Simulation summary

* Sc₁₂Pt₆Bi (Im3̄): r²SCAN calculated VBM–CBM gap 0.00 eV
* AcGeMoO₆ (P312): HSE06 calculated VBM–CBM gap 2.00 eV
* RbAg₅S₃ (P6̄2c): r²SCAN calculated VBM–CBM gap 0.88 eV
* CaCd₃O₄ (Pm3̄m): HSE06 calculated VBM–CBM gap 1.23 eV